Computed values

GeSb2Se4, sheet
functional: PET-OMat-S (machine-learned potential)
remark: doubtful: it includes the strain energy of another functional's geometry
ΔE$_{f}$: -0.23 eV/atom

PbSnSeTe [No. 160]
functional: DFT-PBE
ΔE$_{f}$: -0.42 eV/atom

CoNiGe4 [R-3m]
functional: DFT-PBEsol
ΔE$_{f}$: -0.23 eV/atom

MnFePtNi [No. 160]
functional: DFT-PBEsol
remark: not the ground state
ΔE$_{f}$: 0.08 eV/atom

AgCuNiSn [Pm]
functional: PET-OMat-S (machine-learned potential)
ΔE$_{f}$: 0.03 eV/atom

MgCd$_{3}$S$_{4}$ [No. 215]
functional: MACE-MPA-0 (machine-learned potential)
ΔE$_{f}$: -0.84 eV/atom

LaYCF [R3m], 1 + 1 superlattice
functional: PET-MAD-S 1.6 (machine-learned potential)
ΔE$_{f}$: -1.75 eV/atom

BiSbSe$_{3}$ [No. 9]
functional: DFT-PBEsol
remark: doubtful: it includes the strain energy of another functional's geometry
ΔE$_{f}$: -0.20 eV/atom

YInOSe [Pmm2]
functional: DFT-PBEsol
remark: doubtful: it includes the strain energy of another functional's geometry
ΔE$_{f}$: -1.53 eV/atom

AuCu2 [P-3m1]
functional: DFT-PBE
remark: doubtful: it includes the strain energy of another functional's geometry
ΔE$_{f}$: 0.09 eV/atom

Fe$_{2}$CoAg [No. 47]
functional: PET-OMat-S (machine-learned potential)
ΔE$_{f}$: 0.23 eV/atom

InGaSb$_{2}$ [No. 156], superlattice with 2/2 periodicity
functional: DFT-r2SCAN
ΔE$_{f}$: -0.20 eV/atom

Mg$_{3}$Sb$_{2}$As$_{2}$P$_{2}$ [No. 111], superlattice with 2/2 periodicity
functional: PET-OMAD-S (machine-learned potential)
ΔE$_{f}$: -0.09 eV/atom

In$_{4}$AsPSb$_{2}$ [No. 6], superlattice with 1/1 periodicity
functional: AM05
ΔE$_{f}$: -0.13 eV/atom

ZrTiNb$_{2}$Si$_{4}$ [No. 59], superlattice with 2/2 periodicity
functional: PET-MAD-S 1.6 (machine-learned potential)
ΔE$_{f}$: -0.41 eV/atom

Ta2Ti2Si3Ge [Pmm2], 2 + 2 superlattice
functional: PET-MAD-S 1.6 (machine-learned potential)
ΔE$_{f}$: -0.36 eV/atom